Simulation summary

We ran DFT (PBEsol) on ordered ZnS$_{0.5}$Se$_{0.5}$ in R3m and found that its lowest zone-center optical phonon frequency (negative if imaginary) is 61.41 1/cm, its κ$_{l}$,avg (300 K) is 16.98 W/(m K), its lattice thermal conductivity κ$_{⊥}$ (normal to c) at 300 K is 17.29 W/(m K), its lattice thermal conductivity parallel to c (300 K) is 16.37 W/(m K) and its average lattice thermal conductivity of the isotopically pure crystal at 300 K is 17.79 W/(m K).
When B$_{2}$CdO$_{6}$Pb in R$\bar{3}$ (+2.4% biaxial strain in the (10-10) plane) is calculated with DFT (PBEsol), the lowest zone-center optical phonon frequency (negative if imaginary) is 105.7 1/cm, the ⟨ε$_{∞}$⟩ is 4.755 and the directionally averaged long-wavelength refractive index is 2.180.
We ran DFT (PBEsol) on ordered PbGe$_{0.5}$Si$_{3.5}$ in R3m and found that its lowest zone-center optical phonon frequency (negative if imaginary) is 30.43 1/cm.
When ordered GeS$_{1.5}$Se$_{0.5}$ in Pm (+2% biaxial strain in the (100) plane) is calculated with r2SCAN+rVV10, the lowest zone-center optical phonon frequency (negative if imaginary) is 99.10 1/cm.
We ran DFT (PBEsol) on In$_{7}$NP$_{6}$ in R3m and found that its lowest zone-center optical phonon frequency (negative if imaginary) is 29.19 1/cm.
When MgSe$_{5}$Sn$_{4}$ in R$\bar{3}$m (+0.5% biaxial strain in the (0001) plane) is calculated with DFT (PBEsol), the lowest zone-center optical phonon frequency (negative if imaginary) is 40.85 1/cm.
When NiAs-type scandium monotelluride is calculated with HSE06 hybrid DFT, the lowest zone-center optical phonon frequency (negative if imaginary) is 121.6 1/cm.
When AuCu$_{2}$In in P4/mmm is calculated with HSE06 hybrid DFT, the lowest zone-center optical phonon frequency (negative if imaginary) is 59.19 1/cm.
When IMgRbTe in P3m1 is calculated with r2SCAN meta-GGA, the lowest zone-center optical phonon frequency (negative if imaginary) is 41.05 1/cm, the κ$_{l}$,avg (300 K) is 1.120 W/(m K), the lattice thermal conductivity κ$_{⊥}$ (normal to c) at 300 K is 1.174 W/(m K), the lattice thermal conductivity parallel to c (300 K) is 1.011 W/(m K) and the average lattice thermal conductivity of the isotopically pure crystal at 300 K is 1.131 W/(m K).
We ran MACE-MPA-0 (machine-learned potential) on V3Al in Pm-3n (-0.75% uniaxial strain along [110]) and found that its lowest zone-center optical phonon frequency (negative if imaginary) is 80.62 1/cm.
We ran DFT (PBEsol) on Ag$_{4}$AlInSc$_{6}$ in I4/mmm (on the lattice of Sc6Cu4AlIn) and found that its lowest zone-center optical phonon frequency (negative if imaginary) is 64.09 1/cm.
We ran HSE06 hybrid DFT on Au$_{7}$Ni in Fm$\bar{3}$m and found that its lowest zone-center optical phonon frequency (negative if imaginary) is 40.22 1/cm.
When NSiTi$_{2}$ in R3m is calculated with DFT (PBEsol), the lowest zone-center optical phonon frequency (negative if imaginary) is 203.1 1/cm, the basal-plane resistivity due to electron-phonon scattering at 300 K is 7.803 micro-ohm cm, the c-axis electron-phonon resistivity at 300 K is 52.72 micro-ohm cm, the electron-phonon coupling strength λ is 0.223 and the conduction-electron mean free path at 300 K is 13.22 nm.
We ran DFT (PBEsol) on BCaRh$_{2}$Zn$_{2}$ in P4/mmm and found that its lowest zone-center optical phonon frequency (negative if imaginary) is 102.7 1/cm, its basal-plane resistivity due to electron-phonon scattering at 300 K is 23.03 micro-ohm cm, its c-axis electron-phonon resistivity at 300 K is 21.66 micro-ohm cm, its electron-phonon coupling strength λ is 0.367 and its conduction-electron mean free path at 300 K is 7.892 nm.
When Ca2CuIn in P4/mmm is calculated with DFT (PBEsol), the lowest zone-center optical phonon frequency (negative if imaginary) is 86.33 1/cm.
We ran PET-OMAD-S (machine-learned potential) on ordered Ge$_{0.2}$Si$_{0.8}$ in I$\bar{4}$m2 and found that its lowest zone-center optical phonon frequency (negative if imaginary) is 79.49 1/cm.
We ran EAM (force field) on WMo8 in I4/mmm (+3.6% biaxial strain in the (100) plane) and found that its lowest zone-center optical phonon frequency (negative if imaginary) is 113.9 1/cm.
When Ga$_{6}$PSb$_{5}$ in Pmm2 is calculated with PET-OMat-S (machine-learned potential), the lowest zone-center optical phonon frequency (negative if imaginary) is 42.83 1/cm, the κ$_{l}$,avg (300 K) is 11.67 W/(m K) and the average lattice thermal conductivity of the isotopically pure crystal at 300 K is 11.83 W/(m K).
When BaO$_{8}$S$_{2}$Zn in R$\bar{3}$ is calculated with r2SCAN+D4, the lowest zone-center optical phonon frequency (negative if imaginary) is 96.51 1/cm, the ⟨ε$_{∞}$⟩ is 2.845, the directionally averaged long-wavelength refractive index is 1.687 and the birefringence (n$_{e}$ − n$_{o}$) is -0.026.
We ran r2SCAN meta-GGA on F$_{6}$OsRb in R$\bar{3}$ (on the lattice of KOsF6) and found that its lowest zone-center optical phonon frequency (negative if imaginary) is 92.66 1/cm.
When AgZnIn2 in Amm2 is calculated with PET-OMat-S (machine-learned potential), the lowest zone-center optical phonon frequency (negative if imaginary) is 59.09 1/cm.
We ran DFT (PBEsol) on Hf$_{2}$OSi in P6$_{3}$/mmc (+1% biaxial strain in the (0001) plane) and found that its lowest zone-center optical phonon frequency (negative if imaginary) is 60.51 1/cm.
We ran r2SCAN meta-GGA on In5AlAs6 in P3m1 (-0.75% uniaxial strain along [1-100]) and found that its lowest zone-center optical phonon frequency (negative if imaginary) is 29.39 1/cm.
When Ta2CoNi3 in R-3m is calculated with r2SCAN meta-GGA, the lowest zone-center optical phonon frequency (negative if imaginary) is 46.37 1/cm.